Calculated properties

HISS run on interstitial molecular O2 in amorphous gallium zinc oxide (Ga:Zn = 5:1), sites beside voids, averaged (remark: a learned potential made the glass; not checked against measurements; it may sooner change its charge at most sites; a lower hop is often missed; one hop doesn't show how mobile it is) finished: lowest single-hop barrier (charge 0, O2 moves to another place) = 1.98 eV
HSE run on oxygen vacancy in amorphous mixed In–Ti oxide, metal ratio In:Ti = 5:1, 7 sites averaged, 2 In and 1 Ti around the O site (remark: a learned potential made the glass; not checked against measurements) finished: lowest single-hop barrier (charge +2, the vacancy moves) = 0.51 eV
DD-PBE0 run on interstitial molecular N2 in amorphous indium gallium oxide (In:Ga = 1:5), sites beside voids, averaged (remark: a learned potential made the glass; not checked against measurements; a lower hop is often missed; one hop doesn't show how mobile it is) finished: lowest single-hop barrier (charge 0, N2 moves to another place) = 2.01 eV
HISS run on single hydrogen atom at an oxygen vacancy site in amorphous In-Sn-Zn oxide, cation ratio In:Sn:Zn = 3:1:2, averaged over sites (remark: a learned potential made the glass; not checked against measurements; only 6 of 12 sites gave a value; in r2SCAN it would probably ionise first at some sites) finished: lowest single-hop barrier (charge +1, H moves among the metals) = 1.39 eV